crystal & space group & case & functional & ionization energy [eV] \\
\hline
ordered Ga0.6Al0.4P0.6Sb0.4(100) surface & Imm2 & d_slab = 8.1 Å & DFT-HSE06 & 5.56 \\
stannite Cu2GeHgTe4(100) surface & - & d_slab = 6.1 Å & DFT-r2SCAN & 5.07 \\
AsCdGaS(11-20) surface & R3m & d_slab = 12.1 Å & DFT-HSE06 & 5.84 \\
SnGe3 & Pmm2 & (110) surface, 3.5 Å film, hydrogen-capped & DFT-PBEsol & 5.76 \\